Simulation summary

compound & symmetry & method & remark & electron band mass [m₀] \\
\hline
zirconium titanate (ZrTiO₄) & P-4m2, tetragonal & DFT-PBE & doubtful & 1.02 \\